Computed values

cubic YCuPdIn in F-43m, constrained to the YPtPdIn lattice by GGA-PBEsol -> intrinsic resistivity at 300 K 41.9 μΩ cm